When Sr2CuO2ClI (space group I4mm) is calculated with PET-OMat-S (machine-learned potential), the bulk modulus B0 is 35 GPa.